PW91 run on Cu finished: D(E) averaged from about 0.2 eV below to about 0.2 eV above EF = 0.295 states/eV per atom, average vF = 11.00 10⁵ m/s
GGA-PBE run on orthorhombic PbAu2P2 (Cmcm), +1.5% biaxial strain in the (010) plane finished: D(E) averaged from about 0.2 eV below to about 0.2 eV above EF = 0.353 states/eV per atom, strain energy per atom = 4.958 meV per atom, average of the two in-plane principal stresses (tension taken as positive) = 2.313 GPa
GGA-PBEsol run on Fe4CoPtNi4 (Pm), +3% biaxial strain in the (001) plane finished: D(E) averaged from about 0.2 eV below to about 0.2 eV above EF = 0.916 states/eV per atom, DOS spin polarization near EF = -60.77 %, maximum local spin moment = 2.851 Bohr magnetons
LDA run on 1T-TaSe2, at 2 GPa finished: D(E) averaged from about 0.2 eV below to about 0.2 eV above EF = 0.455 states/eV per atom, average vF = 6.218 10⁵ m/s
revTPSS run on tetragonal Ni3Pd3FeCo (P-4m2) finished: D(E) averaged from about 0.2 eV below to about 0.2 eV above EF = 0.959 states/eV per atom, DOS spin polarization near EF = -70.02 %, maximum local spin moment = 3.053 Bohr magnetons
WC run on hexagonal CuLi4AsF3 (P6/mmm), at 3 GPa finished: D(E) averaged from about 0.2 eV below to about 0.2 eV above EF = 0.431 states/eV per atom
GGA-PBE run on rhombohedral AlMg (R-3m), +1% uniaxial strain along [1-100] finished: D(E) averaged from about 0.2 eV below to about 0.2 eV above EF = 0.382 states/eV per atom, average vF = 12.79 10⁵ m/s, strain energy per atom = 0.441 meV per atom, uniaxial stress (+ tensile, − compressive) = 0.729 GPa
r²SCAN run on tetragonal MoW2Ge3Si3 (I4mm), -2% biaxial strain in the (001) plane finished: D(E) averaged from about 0.2 eV below to about 0.2 eV above EF = 0.148 states/eV per atom, strain energy per atom = 18.07 meV per atom, average of the two in-plane principal stresses (tension taken as positive) = -10.22 GPa
rev-vdW-DF2 run on rhombohedral PbGeAs2 (R3m) finished: D(E) averaged from about 0.2 eV below to about 0.2 eV above EF = 0.153 states/eV per atom, average vF = 3.218 10⁵ m/s
GGA-PBEsol run on tetragonal Pd2LaSi2 (I4/mmm), +1.5% biaxial strain in the (001) plane finished: D(E) averaged from about 0.2 eV below to about 0.2 eV above EF = 0.488 states/eV per atom
r²SCAN run on ZrVSi2 (Pmmm), on the lattice of NbVSi2 finished: D(E) averaged from about 0.2 eV below to about 0.2 eV above EF = 0.571 states/eV per atom
GGA-PBE run on cubic ZnNi4Zr (F-43m) finished: D(E) averaged from about 0.2 eV below to about 0.2 eV above EF = 0.609 states/eV per atom
GGA-PBEsol run on hexagonal InTaSe2 (P-6m2), +4.5% shear strain between [0001] and [1-100] finished: D(E) averaged from about 0.2 eV below to about 0.2 eV above EF = 0.369 states/eV per atom, average vF = 4.867 10⁵ m/s, strain energy per atom = 1.133 meV per atom, shear stress τ = 0.319 GPa
TPSS run on tetragonal In2BaSi2 (P4mm) (remark: doubtful) finished: D(E) averaged from about 0.2 eV below to about 0.2 eV above EF = 0.158 states/eV per atom
GGA-PBEsol run on orthorhombic Ru2CaSrO6 (Imm2), +1.5% uniaxial strain along [100], other dimensions held finished: D(E) averaged from about 0.2 eV below to about 0.2 eV above EF = 0.526 states/eV per atom, DOS spin polarization near EF = -25.07 %, maximum local spin moment = 0.977 Bohr magnetons, strain energy per atom = 2.009 meV per atom, uniaxial stress (+ tensile, − compressive) = 4.008 GPa
revPBE run on cubic SnAuMgLi (F-43m) finished: D(E) averaged from about 0.2 eV below to about 0.2 eV above EF = 0.198 states/eV per atom, average vF = 8.327 10⁵ m/s
GGA-PBEsol run on hexagonal SnAgN (P63mc), on the lattice of NaSnN (remark: doubtful) finished: D(E) averaged from about 0.2 eV below to about 0.2 eV above EF = 0.046 states/eV per atom
r²SCAN run on rhombohedral Al4C2Si (R3m) finished: D(E) averaged from about 0.2 eV below to about 0.2 eV above EF = 0.289 states/eV per atom
WC run on hexagonal VHf (P-6m2) finished: D(E) averaged from about 0.2 eV below to about 0.2 eV above EF = 1.330 states/eV per atom, average vF = 2.270 10⁵ m/s, DOS spin polarization near EF = 53.78 %, maximum local spin moment = 1.150 Bohr magnetons
WC run on orthorhombic Ti2CN (Pmm2), +1.2% biaxial strain in the (100) plane finished: D(E) averaged from about 0.2 eV below to about 0.2 eV above EF = 0.766 states/eV per atom, average vF = 2.183 10⁵ m/s
GGA-PBEsol run on rhombohedral TiScO3 (R3m) finished: D(E) averaged from about 0.2 eV below to about 0.2 eV above EF = 0.453 states/eV per atom
GGA-PBEsol run on trigonal MoWN2 (P-3m1), +3% uniaxial strain along [0001] finished: D(E) averaged from about 0.2 eV below to about 0.2 eV above EF = 0.489 states/eV per atom, average vF = 6.921 10⁵ m/s
GGA-PBE run on Ni, started as fcc finished: D(E) averaged from about 0.2 eV below to about 0.2 eV above EF = 1.694 states/eV per atom, average vF = 2.796 10⁵ m/s, DOS spin polarization near EF = -79.91 %, G_Hill = 94.54 GPa, polycrystalline Young's modulus (Hill) = 244.3 GPa, elastic modulus C11 = 274.9 GPa [expt.: shear modulus = 75.8 GPa (polycrystal, 293 K, soft), Young's modulus = 210 GPa (fcc), C11 = 246.5 GPa (cubic, single crystal, 298 K)]
r²SCAN run on trigonal TiZrHfSe6 (P3m1) (remark: doubtful) finished: D(E) averaged from about 0.2 eV below to about 0.2 eV above EF = 0.087 states/eV per atom
rev-vdW-DF2 run on CrPtSe4 (P-3m1) finished: D(E) averaged from about 0.2 eV below to about 0.2 eV above EF = 0.375 states/eV per atom, DOS spin polarization near EF = 57.34 %, maximum local spin moment = 2.711 Bohr magnetons
SCAN run on tetragonal NbBiSr2O6 (P4/mmm) finished: D(E) averaged from about 0.2 eV below to about 0.2 eV above EF = 0.123 states/eV per atom
GGA-PBEsol run on tetragonal NbZrHfN3 (I4mm) finished: D(E) averaged from about 0.2 eV below to about 0.2 eV above EF = 0.358 states/eV per atom
GGA-PBE run on Li2LaIn (Fm-3m) (remark: doubtful) finished: D(E) averaged from about 0.2 eV below to about 0.2 eV above EF = 0.289 states/eV per atom, average vF = 3.712 10⁵ m/s
revPBE run on rhombohedral Zr4CN3 (R-3m) finished: D(E) averaged from about 0.2 eV below to about 0.2 eV above EF = 0.297 states/eV per atom
GGA-PBEsol run on trigonal MnAuCs2Cl6 (P-3m1), at 6 GPa finished: D(E) averaged from about 0.2 eV below to about 0.2 eV above EF = 0.356 states/eV per atom, DOS spin polarization near EF = 66.36 %, maximum local spin moment = 4.084 Bohr magnetons
LDA run on SnCdS2 (P4/mmm), on the lattice of SnGeS2 finished: D(E) averaged from about 0.2 eV below to about 0.2 eV above EF = 0.195 states/eV per atom
GGA-PBEsol run on SnMoSe4, sheet finished: D(E) averaged from about 0.2 eV below to about 0.2 eV above EF = 0.571 states/eV per atom